First-principles data

According to PET-MAD-S 1.6 (machine-learned potential), the (100) surface of Mg2Sn5 in P4/mbm (10.4 Å film) has a surface energy of 0.49 J/m².
According to PET-OMAD-S (machine-learned potential), a LaIrGe(11-20) slab in P63/mmc (6.4 Å film) has a surface energy of 1.28 J/m².